Calculated properties

Crystal & Case & Theory & Remark & Thermodynamic threshold energy at 0 K [eV] \\
\hline
dissociation of an isolated TeO2F molecule into TeO2 and F⁻ upon capture of a free electron & - & B2GP-PLYP-D3(BJ)//ωB97X-D3(BJ) & not checked against measurements & -1.17 \\
H⁻ formation from gaseous MoH2F2 by electron-induced ion-pair dissociation, leaving MoHF2⁺ & - & r2SCAN-D4//ωB97X-D3(BJ) & not checked against measurements; a ground state's spin is unsure & 10.87 \\
gas-phase dissociative electron attachment e⁻ + Nb(NEt2) → Nb + NEt2⁻ & - & r2SCAN-D4//ωB97X-D3(BJ) & not checked against measurements & 2.69 \\
dissociation of an isolated SnF2Cl2 molecule into SnF2Cl and Cl⁻ upon capture of a free electron & - & r2SCAN-D4//ωB97X-D3(BJ) & not checked against measurements & -0.08 \\
gas-phase EI fragmentation pathway AlH3(NH3) + e⁻ → [AlH3]⁺ + NH3 + 2e⁻ & - & PBE0-D3(BJ)//ωB97X-D3(BJ) & not checked against measurements & 11.39 \\
dissociative attachment process e + CFCl2Br → Cl + CFClBr⁻ in the gas phase & - & r2SCAN-D4//ωB97X-D3(BJ) & not checked against measurements & 0.91 \\
H⁻ formation from gaseous SO(OH)2 by electron-induced ion-pair dissociation, leaving SO2(OH)⁺ & parent molecule: sulfurous acid & B2GP-PLYP-D3(BJ)//ωB97X-D3(BJ) & not checked against measurements & 12.64 \\
gas-phase ion-pair formation e⁻ + InH2(NEtMe) → InH2⁻ + NEtMe⁺ (rearranged) + e⁻ & - & CCSD(T)//ωB97X-D3(BJ) & not checked against measurements & 6.60 \\
dissociative attachment process e + TiF2(NH3) → F + TiF(NH3)⁻ in the gas phase & - & CCSD(T)//ωB97X-D3(BJ) & not checked against measurements; spin-contaminated & 6.21 \\
the gas-phase ion-pair formation e⁻ + TiCl(NMe2) → Ti(NMe2)⁺ + Cl⁻ + e⁻ & - & r2SCAN-D4//ωB97X-D3(BJ) & not checked against measurements & 7.47 \\
gas-phase dissociative electron attachment e⁻ + GeH3(NHtBu) → GeH3⁻ + NHtBu & - & B2GP-PLYP-D3(BJ)//ωB97X-D3(BJ) & not checked against measurements & 1.83 \\
gas-phase dissociative electron attachment e⁻ + WO2Et2 → WO2Et + C2H5⁻ & - & PBE0-D3(BJ)//ωB97X-D3(BJ) & not checked against measurements & 3.53 \\
the gas-phase ion-pair formation e⁻ + MgCl(NCO) → MgCl⁺ + NCO⁻ + e⁻ & - & ωB97M-V//ωB97X-D3(BJ) & not checked against measurements & 8.90 \\
gas-phase dissociative ionization e⁻ + Ir(allyl)(CO) → Ir(CO) + allyl⁺ + 2 e⁻ & - & PBE0-D3(BJ)//ωB97X-D3(BJ) & not checked against measurements & 11.14 \\
gas-phase ion-pair formation e⁻ + GaBr3(OMe2) → GaBr3⁻ + Me2O⁺ + e⁻ & - & PBE0-D3(BJ)//ωB97X-D3(BJ) & not checked against measurements & 8.45 \\
gas-phase EI fragmentation pathway TiF4(AsH3) + e⁻ → [TiF4]⁺ + AsH3 + 2e⁻ & - & B2GP-PLYP-D3(BJ)//ωB97X-D3(BJ) & not checked against measurements & 14.61 \\
gas-phase dissociative electron attachment e⁻ + Cu(nacnac)(NH3) → Cu(NH3)⁻ + nacnac & nacnac: N,N'-dimethyl-2,4-pentanediiminato & ωB97M-V//ωB97X-D3(BJ) & not checked against measurements & 3.48 \\
ZrH2⁺ formation from gas-phase ZrH2F (e⁻ + ZrH2F → ZrH2⁺ + F + 2e⁻) & - & r2SCAN-D4//ωB97X-D3(BJ) & not checked against measurements & 14.01 \\
gas-phase dissociative electron attachment e⁻ + ScCl2(NHMe) → ScCl(NHMe)⁻ + Cl & - & r2SCAN-D4//ωB97X-D3(BJ) & not checked against measurements & 4.66 \\
the gas-phase dissociative electron attachment e⁻ + Al(OiPr)2 → Al(OiPr) + OiPr⁻ & - & PBE0-D3(BJ)//ωB97X-D3(BJ) & not checked against measurements & 1.10 \\
gas-phase ion-pair formation e⁻ + SnMeCl → SnMe⁺ + Cl⁻ + e⁻ & - & r2SCAN-D4//ωB97X-D3(BJ) & not checked against measurements & 7.32 \\
the gas-phase dissociative ionization e⁻ + Si2H5Cl → SiH2Cl + SiH3⁺ + 2 e⁻ & parent molecule: chlorodisilane & CCSD(T)//ωB97X-D3(BJ) & not checked against measurements & 11.34 \\
ionizing collision of an electron with a free TiOCl molecule producing TiO + Cl⁺ + 2e & - & r2SCAN-D4//ωB97X-D3(BJ) & not checked against measurements & 17.58 \\
reaction Zr(SiH3)Cl3(g) + e⁻ → ZrCl3(g) + SiH3⁻(g) & - & B2GP-PLYP-D3(BJ)//ωB97X-D3(BJ) & not checked against measurements & 1.17 \\